Calculated properties

| Compound | Case | Functional | Remark | ¹⁷O C_Q [MHz] | Asymmetry parameter η of the electric field gradient tensor |
|---|---|---|---|---|---|
| a-InGaZnO4 cooled at a rate of 270 × 10¹² K/s | O atom (bonded to 3 In at 2.07 to 2.10 Å), defect-free, melt-quenched sample 5 | DFT-r2SCAN | such values missed their lab check; a learned potential made the glass | 4.82 | 0.28 |